Computed values

Crystal	Space group	System	Theory	Result	expt.
PdZrSi2	Pmn2_1, No. 31	-1% uniaxial deformation along [001]	GGA-PBE	density of states within about 0.2 eV of the Fermi level 0.269 states/eV per atom	-
chalcopyrite InCuSe2	I-42d, No. 122	-1% uniaxial deformation along [001]	GGA-PBE	energy relative to the unstrained cell 0.278 meV/atom; uniaxial stress, positive in tension -0.349 GPa	-
Ti4CN3	Cmmm, No. 65	+0.5% equibiaxial strain in (100)	AM05	volume 9.6 Å³/atom	-
CsCl-type CsF	-	-	GGA-PBEsol	shear modulus (Hill average) 11.06 GPa; Young's modulus (Hill average) 29.72 GPa; elastic constant C11 82.22 GPa; elastic constant C12 6.45 GPa; elastic constant C44 3.20 GPa	CsF (NaCl structure, Fm-3m): shear modulus 9.61 GPa (polycrystal, 298 K, Voigt-Reuss-Hill average of single-crystal constants, from single-crystal elastic constants), Young's modulus 25.41 GPa (polycrystal, 298 K, Voigt-Reuss-Hill average of single-crystal constants, from single-crystal elastic constants)